According to transition-state theory on optB88-vdW//r2SCAN+rVV10 (no better than guessing on published processes), the initial uptake of AsH3 with no inhibitor on bare Si(100), with buckled dimers (p(2×2)) versus dried amorphous SiO2, with strained, exposed Si and 1.4 free OH per nm² (gas-phase precursor at a pressure of 10 Pa) (remark: r2SCAN+rVV10 missed its lab check on sticking probabilities; first steps on ideal surfaces, not a film's selectivity; one patch of a glass that a learned potential made; the limits are for a further step that takes 1 s or no time; the slab has a lower form; this approach missed its lab check on selectivity) has a lower-bound Δlog₁₀(uptake rate) at 500 °C (bare Si minus dried SiO2) of 4.3, a lower-bound Δlog₁₀(uptake rate) at 600 °C (bare Si minus dried SiO2) of 2.3, an upper bound on the base-10 logarithm of the ratio of the uptake rate on adsorbate-free silicon to that on dried SiO2 at 500 °C of 8.1 and an upper bound on the base-10 logarithm of the ratio of the uptake rate on adsorbate-free silicon to that on dried SiO2 at 600 °C of 8.7.